Simulation summary

Calculations on ordered TiSSe₀.₅Te₀.₅ (#156) with rev-vdW-DF2 yield a ΔHf of -1.08 eV per atom. Calculations on TiWO5 (Pm) with PET-OMat-S (machine-learned potential) (remark: without LO-TO splitting) yield a highest Γ-point phonon frequency of 808 1/cm.